At the rev-vdW-DF2 level, the reaction Ru(hfac)2* → Ru(CF3C(O)CC(CF3)O)(hfac)* + H* on Ru(0001) (hfac: hexafluoroacetylacetonate) (remark: this method puts whole depositions too far uphill) shows a Δ_rE for separately adsorbed species of 0.15 eV.

According to DFT (r2SCAN), an In atom (bonded to 5 O; 3.82 Å from the defect) at an O vacancy holding one H (charge +1; as H on metal; the missing O was bonded to 1 In, 1 Ga and 1 Zn; nearest metals Ga at 1.6 Å, In at 2.1 Å, Zn at 2.4 Å, Zn at 3.2 Å and Zn at 3.3 Å) in amorphous In-Ga-Zn oxide (In:Ga:Zn = 1:1:2) (remark: such values missed their lab check, which had only other elements; a learned potential made the glass) has a ¹¹⁵In quadrupolar coupling constant C_Q of 209 MHz and an asymmetry parameter η of the electric field gradient tensor of 0.53.

According to r²SCAN+rVV10, one He atom in amorphous InGaZnO4 (at one cell's bottleneck, in a ring of 3 Ga, 2 In, 1 Zn and 6 O atoms, centred 1.22 Å from the nearest atom of the undisturbed glass, closest contact He to O 2.02 Å, at the transition state) (remark: a learned potential made the glass; bonds of the glass change) has a highest harmonic vibrational wavenumber of the guest in the rigid glass of 750 cm^-1 and a guest harm. vib. freq. (2nd highest, glass fixed) of 340 cm^-1.

According to r²SCAN+rVV10//rev-vdW-DF2, the reaction AlCpI* → AlI* + (Cp)* on Al-terminated γ-TiAl(110) (remark: the same calculation in rev-vdW-DF2 missed its lab check; the slab's lower magnetic state isn't used) has a forward activation barrier from the adsorbed reactant of 0.41 eV.